First-principles data

| formula | space group | case | functional | work function [eV] |
|---|---|---|---|---|
| eta-Ti3Cu3O (111) | - | 3 Cu termination above 3 Ti | DFT-r2SCAN | 4.2 |
| TiW5 (001) | Cmmm | 3 W termination above TiW2 | DFT-r2SCAN | 4.9 |
| Y3ScIn12 (001) | P4/mmm | ScIn termination above 2 In | DFT-r2SCAN | 3.7 |
| ordered In0.5Al0.5Bi (001) | I-42d | 2 Bi termination above InAl | r²SCAN+rVV10 | 4.7 |
| Sc6InS3 | P21/m | (001) surface, ending in In over Sc | DFT-r2SCAN | 3.8 |
| Ba4Al3Ge5 (0001) | P-6m2 | AlGe termination above Ba | DFT-r2SCAN | 4.8 |
| MgRh6As4 (10-10) | P-6m2 | a half-occupied layer of Mg termination above Rh | DFT-r2SCAN | 4.1 |
| Zr5GaSn3 (0001) | P6_3/mcm | Zr (out of Zr2Ga) termination above Zr3Sn3 | DFT-r2SCAN | 3.3 |
| La3YAl8 (10-11) | P3m1 | a half-occupied layer of La termination above 2 Al, Al, 2 Al, La and YAl | DFT-r2SCAN | 3.6 |
| Sr2Rh4Sn3Sb | P-4m2 | (101) surface, ending in half a plane of Sr over RhSb | DFT-r2SCAN | 3.1 |
| Sm2Cr2C3 (20-1) | C2/m | C termination above Cr | DFT-r2SCAN | 4.3 |
| Ti2NbP (001) | Cmcm | Ti termination above Ti | DFT-r2SCAN | 3.8 |